{"compound": "amorphous In-Ga-Zn-O (In:Ga:Zn = 1:2:1)", "system": "O atom (bonded to 1 In and 2 Ga at 1.88 to 2.15 Å), defect-free, quenched sample 8", "method": "r2SCAN with semicore states", "remark": "such values missed their lab check; a learned potential made the glass", "¹⁷O quadrupole coupling constant (C_Q) [MHz]": -4.16}
{"compound": "amorphous indium zinc oxide with an atomic In:Zn ratio of 2:1", "system": "O atom (bonded to 4 In at 2.10 to 2.28 Å), defect-free, quenched sample 6", "method": "r2SCAN with semicore states", "remark": "such values missed their lab check; a learned potential made the glass", "¹⁷O quadrupole coupling constant (C_Q) [MHz]": -1.11}
{"compound": "NH2- and NH-covered beta-phase Si3N4(0001) (6.0 and 6.0 per nm², respectively)", "system": "N atom (in a molecule with no bond to the surface; bonded to 2 C and Zr; accepting an H bond from N; one of 4 alike) of intact adsorbed Zr(NMe2)4, coverage 0.67 per nm²", "method": "PBEsol ΔSCF on r2SCAN+rVV10 geometries", "remark": "not checked against measurements", "N 1s XPS chemical shift referenced to nitrogen bonded to 2 C and Zr in gaseous tetrakis(dimethylamido)zirconium(IV) [eV]": -0.71}
{"compound": "monoclinic As2Se3", "space_group": "P2_1/c", "system": "W-for-As substitution, on the 4e site with 3 Se neighbours at a mean 2.43 Å", "method": "r2SCAN+rVV10", "remark": "a lower state may be missing; the spin is unsure", "unpaired-spin count for q = +3": 0.0, "unpaired-spin count for q = +2": 1, "unpaired-spin count for q = 0": 1, "unpaired-spin count for q = -3": 0.0, "local magnetic moment on the W atom in charge state +2, within its PAW sphere [μB]": 0.73, "local magnetic moment on the W atom in charge state 0, within its PAW sphere [μB]": 0.78}
{"compound": "Cl/diamond(100), coverage 4.0 Cl nm⁻², adsorbed on the clean 2×1 reconstruction with symmetric dimers", "system": "reaction HCl(g) → Cl(surface) + 1/2 H2(g), 1.01 nm² cell", "method": "r2SCAN+rVV10", "remark": "this method missed its lab check on metals; r2SCAN+rVV10's magnetism here may be an artefact", "mean ΔE_rxn from zero up to this coverage [eV]": -1.32}
{"compound": "adsorbed Sn3 cluster on otherwise adsorbate-free wurtzite ZnO(10-10)", "system": "lowest form found, unreacted with the surface", "method": "r2SCAN+rVV10", "remark": "this method missed its lab check; rests on an intact structure that is metastable against reacting with the surface", "binding energy per atom relative to isolated adatoms (positive = bound) [eV]": 0.81, "energy to remove one atom from the cluster as an isolated adatom [eV]": 1.38}
{"compound": "ordered Ga0.5Al0.5Sb", "space_group": "P-4m2", "system": "Fe-for-Al substitution, an ordered alloy, in the growth that favours it most, with chemical potentials relative to the elements of -0.1 eV for Fe and -0.48 eV for Al", "method": "r2SCAN+rVV10 with HSE06 band edges", "remark": "not checked against measurements", "defect formation energy of the 0 charge state for E_F at the valence band edge [eV]": 1.43, "defect formation energy of the -1 charge state for E_F at the valence band edge [eV]": 1.94, "defect formation energy of the -2 charge state for E_F at the valence band edge [eV]": 3.21, "formation energy with the Fermi level at midgap [eV]": 1.40}
{"compound": "rutile GeO2", "space_group": "P42/mnm", "system": "Os on Ge's site, in its lowest form at each charge", "method": "HSE06", "remark": "the spin is unsure; not checked against measurements", "(0/+) charge transition level above the VBM [eV]": 1.69, "pressure coefficient of the (+1/0) transition level relative to the valence band maximum [meV/GPa]": -1, "pressure coefficient of E_C − ε(+1/0) [meV/GPa]": 54}
{"compound": "vapor-phase conversion of Ta(CH3)3Cl2 and OH into Ta(CH2)(CH3)2Cl2 and H2O by an abstraction mechanism", "method": "CCSD(T)//ωB97X-D3(BJ)", "remark": "the same calculation in ωB97M-V missed its lab check on transition metals' reaction enthalpies", "298 K reaction enthalpy [kJ mol⁻¹]": -87.1}
{"compound": "gas-phase protolysis of SiF2(CH3)(N(CH3)2) by HF to SiF3N(CH3)2 + CH4", "method": "CCSD(T)//ωB97X-D3(BJ)", "remark": "the same calculation in ωB97M-V missed its lab check on activation energies", "298 K activation enthalpy for the singlet channel measured from the separated-reactant asymptote [kJ mol⁻¹]": 138.0}
{"compound": "Al(CH3)3 adsorbed on Al/Sc-terminated Al3Sc(111) precovered with 3.0 (Cp) per nm²", "system": "2.03 nm² cell", "method": "rev-vdW-DF2", "remark": "this method missed its lab check on clean surfaces; the surface itself rearranges; may include a further rebuilding of the surface; the clean surface's cell may differ in width; it binds differently on the clean surface", "ΔΔE_ads vs. clean surface (positive = weaker binding) [eV]": 0.52}
{"compound": "interstitial Ti atom in porous organosilicate glass (SiCOH) with two methyls per three Si atoms", "system": "charge +2, Fermi level at mid-gap, mean over cells' lowest sites", "method": "PBEsol on r2SCAN geometries", "remark": "not checked against measurements; the glass is a bond-switching model", "solution energy relative to bulk Ti [eV]": 2.89, "incorporation energy relative to an isolated Ti atom [eV]": -2.94}